DFT results

With rev-vdW-DF2, we obtain for CH3OH adsorbed on Rh(211) a nearest surface Rh distance from adsorbate O of 2.23 Å, a longest intra-adsorbate C-H bond length of 1.10 Å, a C–O bond length in the adsorbate of 1.45 Å and an O–H bond length in the adsorbate of 0.99 Å.